- TiN (space group Fm-3m), Cl randomly substituted for N, 12.0 defects per 100 lattice sites, i.e. 24% of the N sublattice: GGA-PBEsol d_min(Cl–Cl) 2.75 Å, smallest separation between any chlorine atom and its nearest nitrogen neighbour 2.73 Å, smallest separation between any chlorine atom and its nearest titanium neighbour 2.23 Å, d_min(N–N) 2.86 Å, smallest separation between any nitrogen atom and its nearest titanium neighbour 1.92 Å, d_min(Ti–Ti) 2.44 Å
- TaC (space group Fm-3m), Cl randomly substituted for C, 12.0 defects per 100 lattice sites, i.e. 24% of the C sublattice: GGA-PBEsol (remark: the lattice partly rebuilt itself on relaxing; a cell changed shape, which a film might not allow; not fully relaxed) d_min(Cl–Cl) 2.67 Å, smallest separation between any chlorine atom and its nearest carbon neighbour 2.75 Å, smallest separation between any chlorine atom and its nearest tantalum neighbour 2.31 Å, d_min(C–C) 2.93 Å, smallest separation between any carbon atom and its nearest tantalum neighbour 1.95 Å, d_min(Ta–Ta) 2.60 Å